When Y5Ni2Au2 [Cmce] is calculated with r²SCAN, the ε1 at 633 nm is -1.8 and the imaginary part of the dielectric function at 633 nm is 16.
We ran r²SCAN on Mg3Pd [Cmcm] and found that its ε2^inter(3 eV) is 3.5 and its ε2^inter(5 eV) is 2.3.
We ran r²SCAN on tetragonal AgCuNi2N [P4/mmm] and found that its magnitude of e²qQ/h at the Cu site is 3.43 MHz, its highest zero-field quadrupole resonance frequency of the Cu nuclei is 1.71 MHz, its Vzz at the Ag nucleus is -3.72 ×10²¹ V/m², its EFG asymmetry parameter η at the Ag site is 0.00, its Vzz at the N nucleus is 2.78 ×10²¹ V/m² and its EFG asymmetry parameter η at the N site is 0.00.
We ran r²SCAN+rVV10 on triclinic C14H30N8O4Pt [P-1] and found that its N 2p electron count per atom (filled states) is 3.6, its barycentre of the filled part of the N 2p band referenced to the valence band edge Ev is -5.49 eV, its H 1s electron count per atom (filled states) is 0.6 and its barycentre of the filled part of the H 1s band referenced to the valence band edge Ev is -6.26 eV.
When monoclinic RuLa4Cl5 [C2/m] is calculated with r²SCAN+rVV10, the unscreened plasma frequency is 1.12 eV, the root mean square (RMS) electron velocity on the Fermi surface is 2.88 ×10⁵ m/s, the ρλ is 121 ×10⁻¹⁶ Ω m², the smallest intraband plasma frequency is 0.27 eV, the ħω_p (max) is 1.88 eV and the best-axis ρλ is 44.3 ×10⁻¹⁶ Ω m².
We ran r²SCAN on Mg3Pt [P63/mmc] and found that its DOS at EF with SOC is 0.42 per eV per atom and its atomization energy per atom with SOC is 3.16 eV/atom.
We ran r²SCAN on MnTiVSe4 [Cm] and found that its shear modulus is 36.5 GPa, its modulus of elasticity is 91.2 GPa, its Poisson's ratio is 0.25, its density ρ is 5.47 g/cm^3, its hydrostatic bulk modulus is 60.1 GPa and its universal anisotropy index A^U is 0.23.
When orthorhombic ZnSr2P [Amm2] is calculated with r²SCAN+rVV10, the Vzz at the Zn nucleus is 2.02 ×10²¹ V/m², the EFG asymmetry parameter η at the Zn site is 0.81, the magnitude of e²qQ/h at the Zn site is 5.95 MHz, the highest zero-field quadrupole resonance frequency of the Zn nuclei is 1.62 MHz, the Vzz at the P nucleus is -3.24 ×10²¹ V/m² and the EFG asymmetry parameter η at the P site is 0.50.
We ran r²SCAN on tetragonal Zn4CuNi5 [P4/mmm] and found that its unscreened Drude plasma energy is 5.25 eV, its lowest bare plasma energy over all polarisations is 4.59 eV, its lowest bulk plasmon energy is 13.87 eV, its −ε′/ε″ (633 nm) is 0.51, its solar absorptance of an opaque sample is 37 % and its daylight transmission at 10 nm thickness is 33 %.
We ran r²SCAN on Pd8Bi2P [Immm] and found that its worst-axis resistivity scaling figure of merit ρ0 × λ is 45.5 ×10⁻¹⁶ Ω m².
When CsRbTl2I8 [I-4] is calculated with r²SCAN+rVV10, the mean Bader basin volume V_Bader of Cs is 38.8 Å³, the mean Bader basin volume V_Bader of Rb is 30.1 Å³, the mean Bader basin volume V_Bader of Tl is 25.5 Å³ and the mean Bader basin volume V_Bader of I is 53.9 Å³.
When tetragonal PdNi2Mo [P4/mmm] is calculated with r²SCAN, the hyperbolic bandwidth is 0.00 eV and the average interband ε₂ between 800 and 2500 nm is 60.